Computed values

Ag2 Ni10 Sb3 Zn1 in Pmm2, no. 25, far configuration by DFT-r2SCAN -> minimum Ag–Ag separation 5.613 Å